cyclo[CH2CH2CH2CH2CH]_ads → cyclo[CH2CH2CH2CHCH]_ads + H_ads at the rhodium (111) surface
functional: rev-vdW-DF2
remark: not checked against measurements
ΔE_rxn (species adsorbed separately): -0.49 eV

otherwise clean Si(001)-2×1 in which one P atom sits in the nearest like top site that has no bond to the site, reaction GeH3* → GeH2* + H* (decomposition of an adsorbed fragment; the group's H moves to a surface Si atom that is three or more bonds from its site, and its Ge atom bonds to a surface P atom that is two bonds from its site) at the two atoms of one dimer (Si-GeH3 and Si-H), surface cell area 2.36 nm²
functional: rev-vdW-DF2//r²SCAN+rVV10
remark: not checked against measurements; a bare dimer is flat rather than buckled in some state
reaction energy ΔE: -0.21 eV
best-site reaction energy to the product, among the sites sampled: -0.91 eV

porous organosilicate glass (SiCOH) with two methyl groups to three Si (modelled as Si27C18O45H54), reaction Si-O + HCl → Si-Cl + H-O of one molecule with one Si-O bond, at one 1.62 Å bond picked as typical, with the attacked Si bonded to 3 O and 1 C, and the leaving O to 2 Si at an angle of 150° to the bond
functional: rev-vdW-DF2 on r²SCAN+rVV10 geometries
remark: the same calculation in r2SCAN+rVV10 missed its lab check on reaction energies; the glass is a bond-switching model
Δ_rE relative to the infinitely separated molecule and glass, negative if exoergic: 0.46 eV

the reaction Al(CH3)I* → AlI* + CH3* on Mo(110)
functional: RPBE//rev-vdW-DF2
remark: this method puts whole depositions too far uphill; an adsorbate has partly split; a pose with a barely broken bond is lower
ΔE_rxn (species adsorbed separately): 0.45 eV

the reaction SiClF* → SiF* + Cl* on Si-terminated TaSi2(10-12)
functional: r²SCAN+rVV10//rev-vdW-DF2
remark: not checked against measurements
ΔE_rxn (species adsorbed separately): -0.71 eV

bare Cu(111), reaction HfCp(NMe2)3 → C11H22HfN3* + H* (by C-H scission; HfCp(NMe2)3 = (cyclopentadienyl)tris(dimethylamido)hafnium) at a full inhibitor layer of diethyl sulfide (bound by Et2S → C4H9S* + ½ H2; 2.7 per nm²), 1.48 nm² cell
functional: r²SCAN+rVV10
remark: not checked against measurements; a product has no bond to the surface, and might desorb
adsorbed-product state energy with respect to the isolated reactants: 0.62 eV

SiH2Cl* → SiHCl* + H* on the Si-terminated NbSi2(10-12) surface
functional: RPBE//rev-vdW-DF2
remark: not checked against measurements
ΔE_rxn (species adsorbed separately): -0.46 eV

the reaction CH3CH2CH2* → CH3CH2CH* + H* on Co/Si-terminated CoSi(100)
functional: r²SCAN+rVV10//rev-vdW-DF2
remark: not checked against measurements; the slab's lower magnetic state isn't used
ΔE_rxn (species adsorbed separately): 0.38 eV

reaction TiBr* + H* → Ti* + HBr* on Si-terminated C49-TiSi2(021) (axes a < c < b)
functional: rev-vdW-DF2
remark: this method puts whole depositions too far uphill
ΔE_rxn (species adsorbed separately): 2.38 eV

H transfer from H2O* to iPr-amd* to form HiPr-amd* and OH* on Co(0001), HiPr-amd: N,N'-diisopropylacetamidine, iPr-amd: N,N'-diisopropylacetamidinate
functional: rev-vdW-DF2
remark: not checked against measurements
ΔE_rxn (species adsorbed separately): -0.31 eV

dissociation of adsorbed CCHCH(O)CHCC into adsorbed CCHCH(O)CCC and H on Ru(10-11)
functional: rev-vdW-DF2
remark: not checked against measurements
ΔE_rxn (species adsorbed separately): 0.34 eV

surface dissociation step SiH2N(CH3)2* + * → SiHN(CH3)2* + H* on Ni/Si-terminated NiSi(111)
functional: r²SCAN+rVV10//rev-vdW-DF2
remark: not checked against measurements
ΔE_rxn (species adsorbed separately): -0.66 eV

native oxide of molybdenum, modeled as amorphous MoO3 with 4.1 OH per nm², reaction O-H* + Ru(EtCp)(NC4H4) → O-Ru(NC4H4)* + EtCpH (Ru(EtCp)(NC4H4) = (ethylcyclopentadienyl)(pyrrolyl)ruthenium), 1.46 nm² surface unit cell
functional: optB88-vdW//r²SCAN+rVV10
remark: not checked against measurements; one patch of a glass that a learned potential made
adsorbed-product state energy with respect to the isolated reactants: -0.48 eV
ΔE_rxn (separated reactants → separated products): 0.58 eV
desorption energy of the gaseous by-product: 1.06 eV

surface dissociation step CH2CC* + * → CHCC* + H* on Al/Ni-terminated NiAl(110)
functional: rev-vdW-DF2
remark: not checked against measurements
ΔE_rxn (species adsorbed separately): 0.43 eV

Si(100)-(2×1), with one F on each dimer atom, etch step (*Si)GeF3 + *Si-F → *Si + *Si + GeF4(g) (GeF4 leaving, with a neighbour's F; once the site has reacted with 2 F2; Ge in place of the reacting Si atom), 1.18 nm² cell
functional: rev-vdW-DF2//r²SCAN+rVV10
remark: not checked against measurements
reaction energy to the adsorbed products, before desorption: 1.78 eV

methylated a-SiO2 representing SiOCH, with surface densities of 2.8 nm⁻² for Si-CH3 and 1.4 nm⁻² for OH, reaction O-H* + Hf(NMe2)4 → O-Hf(NMe2)3* + HNMe2 (Hf(NMe2)4 = tetrakis(dimethylamido)hafnium) at a full inhibitor layer of bis(dimethylamino)dimethylsilane (bound by SiMe2(NMe2)2 + H* → SiC4H12N* + C2H7N; 0.7 per nm²), 1.45 nm² surface unit cell
functional: optB88-vdW//r²SCAN+rVV10
remark: not checked against measurements; one patch of a glass that a learned potential made; the slab may have a lower form
adsorbed-product state energy with respect to the isolated reactants: -1.86 eV
ΔE_rxn (separated reactants → separated products): -1.02 eV

CH2NH2(ads) → CH2NH(ads) + H(ads) on tetragonal MoSi2(110) (Mo/Si termination)
functional: rev-vdW-DF2
remark: not checked against measurements
ΔE_rxn (species adsorbed separately): -0.40 eV

the reaction NH2* + O* → NH* + OH* on Si-terminated IrSi(011) (axes b < a < c)
functional: rev-vdW-DF2
remark: not checked against measurements
ΔE_rxn (species adsorbed separately): 0.00 eV

splitting of an adsorbed O2 molecule into 2 O adatoms on Pt(111)
functional: optB88-vdW//rev-vdW-DF2
remark: not checked against measurements
ΔE_rxn (species adsorbed separately): -1.83 eV

amorphous Si2N2O substrate exposing 1.7 NH2, 3.4 OH and 3.4 NH sites per square nanometer, reaction O-H* + MoOCl4 → O-MoOCl3* + HCl, 1.18 nm² surface unit cell
functional: optB88-vdW//r²SCAN+rVV10
remark: not checked against measurements; its edge-sharing tetrahedra may be unusually reactive; one patch of a glass that a learned potential made; the adsorbed by-product has given its proton to another atom; the slab has a lower form
adsorbed-product state energy with respect to the isolated reactants: -1.25 eV
desorption energy of the gaseous by-product: 0.68 eV

H-terminated Si(001)-(2×1) with a subsurface C neighbour (one atom, just below the reaction site), reaction BH3(g) + H* → BH2* + H2(g) (exchange with a surface group; the two bonds swap partners) at a surface Si atom, surface cell area 2.36 nm²
functional: rev-vdW-DF2//r²SCAN+rVV10
remark: not checked against measurements
ΔE_rxn from the separated reactants to the separated products: -0.32 eV
reaction energy excluding product desorption (separated reactants to adsorbed products): -0.32 eV
desorption energy of the gaseous product: 0.00 eV

the reaction Al(N(CH3)2)(Me-amd)* → Al(Me-amd)* + N(CH3)2* on Al/Rh-terminated RhAl(110), Me-amd: N,N'-dimethylacetamidinate
functional: r²SCAN+rVV10//rev-vdW-DF2
remark: this method puts whole depositions too far uphill
ΔE_rxn (species adsorbed separately): 0.36 eV

elementary step MoCl5* → MoCl4* + Cl* on β-Mo2N(001) (Mo/N termination)
functional: rev-vdW-DF2
remark: this method puts whole depositions too far uphill
ΔE_rxn (species adsorbed separately): -0.90 eV

the reaction Ru(acac)2(CO)2* → Ru(acac)(CO)2* + acac* on Ru/Si-terminated CsCl-type RuSi(110), acac: acetylacetonate
functional: RPBE//rev-vdW-DF2
remark: this method puts whole depositions too far uphill
ΔE_rxn (species adsorbed separately): -0.94 eV

reaction Ru(Me-amd)(CO)2* → Ru(CO)2* + Me-amd* on Al-terminated RuAl(100), Me-amd: N,N'-dimethylacetamidinate
functional: r²SCAN+rVV10//rev-vdW-DF2
remark: this method puts whole depositions too far uphill
ΔE_rxn (species adsorbed separately): -0.43 eV

surface dissociation step NHNH* + * → NHN* + H* on Hf/N-terminated HfN(100)
functional: rev-vdW-DF2
remark: not checked against measurements; the program warned about an electronic state
ΔE_rxn (species adsorbed separately): 0.34 eV

a-Al2O3 (7.2 OH/nm²), reaction Mo(CO)6 → Mo(CO)5* + CO at a full inhibitor layer of ethanethiol (bound by EtSH + OH* → C2H5S* + H2O; 4.5 per nm²), 1.11 nm² surface unit cell
functional: r²SCAN+rVV10
remark: not checked against measurements; one patch of a glass that a learned potential made; the slab has a lower form
adsorbed-product state energy with respect to the isolated reactants: 1.98 eV
ΔE_rxn (separated reactants → separated products): 2.02 eV

surface dissociation step CH3CH2CH2CH3* + * → CH3CH2CH2CH2* + H* on Al/Sc-terminated Al3Sc(111)
functional: RPBE//rev-vdW-DF2
remark: not checked against measurements
ΔE_rxn (species adsorbed separately): 0.36 eV

amorphous Si3N4 with 4.3 NH2 and 4.3 NH per 100 Å² of surface, reaction [C5H7O2]* + Mo(PhEt)2 → [C5H7O2]Mo(PhEt)* + PhEt (Mo(PhEt)2 = bis(ethylbenzene)molybdenum) at a full inhibitor layer of acetylacetone (enol) (bound by Hacac + NH2* → C5H7O2* + NH3; 3.4 per nm²), less one molecule per cell,, 1.16 nm² surface unit cell
functional: optB88-vdW//r²SCAN+rVV10
remark: not checked against measurements; its edge-sharing tetrahedra may be unusually reactive; one patch of a glass that a learned potential made; the slab has a lower form
ΔE_rxn (separated reactants → separated products): 0.07 eV

elementary step Ir(C2H4)(acac)* → Ir(C2H4)* + acac* over the Ir(111) slab, acac: acetylacetonate
functional: RPBE//rev-vdW-DF2
remark: this method puts whole depositions too far uphill
ΔE_rxn (species adsorbed separately): -0.22 eV

a-SiC:H (42 at.% H, Si40C44H60), reaction Si-CH3 + HF → Si-F + CH4 of one molecule with one Si-CH3 bond, at one 1.88 Å bond picked for a low transition state, with the attacked Si bonded to 2 C and 2 Si, and the leaving C to 3 H and 1 Si at angles of 108°, 109° and 114° to the bond
functional: r²SCAN on r²SCAN+rVV10 geometries
remark: the same calculation in r2SCAN+rVV10 missed its lab check on reaction energies; the glass is a bond-switching model
net reaction energy (zero at infinitely separated molecule and glass, byproduct evolved as free gas, exothermic negative): -1.84 eV

a-SiCN:H (39 at.% H, Si36N22C28H54), reaction Si-H + HF → Si-F + H2 of one molecule with one Si-H bond, a single 1.49 Å bond taken as typical, Si under attack has 1 Si–H and 3 Si–C bonds, leaving H is bonded to 1 Si
functional: rev-vdW-DF2 on r²SCAN+rVV10 geometries
remark: the same calculation in r2SCAN+rVV10 missed its lab check on reaction energies; the glass is a bond-switching model
net reaction energy (zero at infinitely separated molecule and glass, byproduct evolved as free gas, exothermic negative): -1.40 eV